r2SCAN+rVV10 gives CdS in I4/m (remark: elastically unstable) a ρ_calc of 4.02 g/cm^3. Experimentally, CdS (P63mc) has a density of 4.82 g/cm³ (300 K).
r2SCAN+rVV10 predicts that Bi₂Te in P3̄m1 has a DOS at the Fermi level (SOC included) of 0.06 per eV per atom.
DFT (r2SCAN) predicts that TaCa₂Li₃O₆ in C2/m has a V/N of 11.4 Å³/atom.
r2SCAN+rVV10 predicts that Rb₂CsGe₂I₇ in C2/m has a mean Cs Bader volume of 41.2 Å³, a mean Rb Bader volume of 31.9 Å³, a mean Ge Bader volume of 18.7 Å³ and a mean I Bader volume of 50.9 Å³.